We ran r²SCAN+rVV10 on Ru/Zn(0001) (single adatom) (remark: the adatom is partly embedded, or the surface buckles under it) and found that its shortest distance to an Zn atom at the most stable adsorption site is 2.26 angstrom, its Δz from the clean surface's topmost atom, at the most stable binding site is 1.35 angstrom, its Bader charge in the most favourable adsorption site is -0.50 e and its magnitude of the adatom's Hirshfeld magnetic moment (spin only) at the lowest-energy site is 0.00 μ_B.
We ran r²SCAN+rVV10 on a single W adatom on one layer of pseudomorphic Zn on Cu(100) (remark: the adatom is metastable, as it's lower once it enters or rearranges the surface; functionals disagree on its spin; the added element's arrangement is assumed) and found that its shortest distance to an Zn atom at the most stable adsorption site is 2.61 angstrom, its Δz from the clean surface's topmost atom, at the most stable binding site is 1.92 angstrom, its Bader charge in the most favourable adsorption site is 0.08 e and its magnitude of the adatom's Hirshfeld magnetic moment (spin only) at the lowest-energy site is 3.55 μ_B.